Computed values

| Formula | Symmetry | Case | Method | Remark | Result |
|---|---|---|---|---|---|
| rhombohedral Ru₃Sn₂S₂ | R-3m | neutral Sn(Ru) center, supercell size: 28 atoms | HISS | - | electronic DOS in a window of about ±0.4 eV centered on the Fermi energy 0.351 states/eV per atom |
| NiAs-type aluminum phosphide | - | - | DFT-HSE06 | doubtful | electronic DOS in a window of about ±0.4 eV centered on the Fermi energy 0.156 states/eV per atom |
| Cu2CoTi3S8 | R-3m | P substituting for S (next to 1 Cu and 3 Ti), 1 in 16 | DFT-r2SCAN | - | electronic DOS in a window of about ±0.4 eV centered on the Fermi energy 0.326 states/eV per atom; spin polarisation near the Fermi level 31.72 %; net magnetic moment of the simulation cell (spin only) 0.881 μ_B; highest spin moment of any atom 0.585 μ_B |
| La2Zn3Al6 | P31m | - | DFT-PBEsol | - | electronic DOS in a window of about ±0.4 eV centered on the Fermi energy 0.307 states/eV per atom |
| CuMoO4-III | P-1 | Ru substituting for Cu, 1 in 4 | DFT-PBEsol | not the ground state; doubtful | electronic DOS in a window of about ±0.4 eV centered on the Fermi energy 0.438 states/eV per atom; net magnetic moment of the simulation cell (spin only) 2.997 μ_B; highest spin moment of any atom 0.906 μ_B |
| cubic Gd₄RhIn | F-43m | Ga(In) center, substitution level 1/4 | DFT-PBEsol | - | electronic DOS in a window of about ±0.4 eV centered on the Fermi energy 1.522 states/eV per atom; spin polarisation near the Fermi level -38.86 %; net magnetic moment of the simulation cell (spin only) 115.4 μ_B; highest spin moment of any atom 7.158 μ_B |
| tetragonal Ba₅Ag | P4/mmm | Mg(Ag) center, substitution level 1/4 | vdW-DF-C09 | - | electronic DOS in a window of about ±0.4 eV centered on the Fermi energy 1.133 states/eV per atom |
| RuB | P-6m2 | - | SG4 | - | electronic DOS in a window of about ±0.4 eV centered on the Fermi energy 0.311 states/eV per atom |
| Ca5Ag2Al | Fmmm | - | DFT-PBEsol | - | electronic DOS in a window of about ±0.4 eV centered on the Fermi energy 0.695 states/eV per atom |
| monoclinic WTi₇Si₅Ge₃ | Pm | neutral V(Ti) center (site 6 of 7), supercell size: 32 atoms | HSE03 | - | electronic DOS in a window of about ±0.4 eV centered on the Fermi energy 0.474 states/eV per atom |
| tetragonal MgLa₉Sn₂ | P4/mmm | neutral V(La) center (site 4 of 4), supercell size: 24 atoms | r2SCAN+SOC | - | electronic DOS in a window of about ±0.4 eV centered on the Fermi energy 1.230 states/eV per atom |
| tetragonal La₄YSe₅ | I4/mmm | Cl(Se) center (next to 6 La), substitution level 1/25 | DFT-r2SCAN | - | electronic DOS in a window of about ±0.4 eV centered on the Fermi energy 0.566 states/eV per atom |
| HfTiSi4 | Pmma | neutral Si-on-Ti antisite, 48-atom cell | optB88-vdW | - | electronic DOS in a window of about ±0.4 eV centered on the Fermi energy 0.267 states/eV per atom |
| monoclinic PdAu₂Sn₂ | C2/c | neutral V(Au) center, supercell size: 30 atoms | DFT-PBEsol | - | electronic DOS in a window of about ±0.4 eV centered on the Fermi energy 0.370 states/eV per atom |
| Pd2Si | P31m | Ga substituting for Si (site 2 of 2), 1 in 9 | DFT-r2SCAN | - | electronic DOS in a window of about ±0.4 eV centered on the Fermi energy 0.245 states/eV per atom |
| tetragonal Hf₄FePt | P4/mcc | - | DFT-HSE06 | - | electronic DOS in a window of about ±0.4 eV centered on the Fermi energy 0.668 states/eV per atom |
| BaCuCrAs2 | I-4m2 | neutral Cr-on-As antisite, 25-atom cell | DFT-PBEsol | doubtful | electronic DOS in a window of about ±0.4 eV centered on the Fermi energy 0.544 states/eV per atom; spin polarisation near the Fermi level 56.68 %; net magnetic moment of the simulation cell (spin only) 11.05 μ_B; highest spin moment of any atom 2.822 μ_B |
| tetragonal Sc₃ZrGa₁₂ | P4/mmm | Nb(Sc) center (site 2 of 2), substitution level 1/6 | BEEF-vdW | - | electronic DOS in a window of about ±0.4 eV centered on the Fermi energy 0.392 states/eV per atom |
| trigonal TaPtSSe₃ | P3m1 | - | AM05 | - | electronic DOS in a window of about ±0.4 eV centered on the Fermi energy 0.340 states/eV per atom |
| tetragonal Pd₅InSe | P4/mmm | S(Se) center, substitution level 1/4 | r2SCAN-L | - | electronic DOS in a window of about ±0.4 eV centered on the Fermi energy 0.426 states/eV per atom |
| Hf2Ta6SiGe3 | C2 | - | r2SCAN-L | - | electronic DOS in a window of about ±0.4 eV centered on the Fermi energy 0.557 states/eV per atom |
| triclinic Sn₄Si₄C₃Ge₅ | P1 | - | DFT-HSE06 | - | electronic DOS in a window of about ±0.4 eV centered on the Fermi energy 0.057 states/eV per atom |
| rhombohedral HfTi₃C₃N | R3m | Pb(Ti) center (site 2 of 3), 8.33% Pb-doped | DFT-PBEsol | - | electronic DOS in a window of about ±0.4 eV centered on the Fermi energy 0.242 states/eV per atom |
| hexagonal GaTe | P63/mmc | Cl substituting for Ga, 1 in 16 | rev-vdW-DF2 | - | electronic DOS in a window of about ±0.4 eV centered on the Fermi energy 0.199 states/eV per atom |
| monoclinic Ni₅Cu₃In₄ | P2/m | neutral V(Cu) center (next to 2 Cu, 4 In and 6 Ni), supercell size: 24 atoms | DFT-r2SCAN | - | electronic DOS in a window of about ±0.4 eV centered on the Fermi energy 0.510 states/eV per atom |
| NbMo3S4Se4 | P-6m2 | Cl substituting for Se (next to 3 Nb), 1 in 16 | BEEF-vdW | - | electronic DOS in a window of about ±0.4 eV centered on the Fermi energy 0.207 states/eV per atom |
| tetragonal uranium nitride chloride | P4/nmm | Se(Cl) center, 25% Se-doped | DFT-PBEsol | - | electronic DOS in a window of about ±0.4 eV centered on the Fermi energy 1.638 states/eV per atom; spin polarisation near the Fermi level 90.98 %; net magnetic moment of the simulation cell (spin only) 6.971 μ_B; highest spin moment of any atom 1.425 μ_B |
| Hf2TaNbC4 | R-3m | - | SOGGA11 | doubtful: the average over energy may be far from the value at the Fermi level itself, and can even change the other way | electronic DOS in a window of about ±0.4 eV centered on the Fermi energy 0.283 states/eV per atom |
| hexagonal NbWMo₂Te₈ | P-6m2 | Bi(Te) center (site 1 of 4), substitution level 1/32 | HSEsol | doubtful: the cells may differ in a second way, such as a distortion that only some of them made, so their differences needn't come from the stated change | electronic DOS in a window of about ±0.4 eV centered on the Fermi energy 0.300 states/eV per atom |
| cubic Fe₁₁Si₅ | Pm-3m | Sb(Si) center (site 2 of 3), 20% Sb-doped | TPSS | - | electronic DOS in a window of about ±0.4 eV centered on the Fermi energy 0.760 states/eV per atom; spin polarisation near the Fermi level 25.98 %; net magnetic moment of the simulation cell (spin only) 13.71 μ_B; highest spin moment of any atom 2.697 μ_B |
| RuTlOCl₄ | - | two-dimensional crystal | DFT-r2SCAN | - | electronic DOS in a window of about ±0.4 eV centered on the Fermi energy 0.433 states/eV per atom |
| monoclinic Ta₂WMo₂Si₃ | C2/c | neutral W(Ta) center, supercell size: 32 atoms | r2SCAN+D3(BJ)+SOC | - | electronic DOS in a window of about ±0.4 eV centered on the Fermi energy 0.470 states/eV per atom |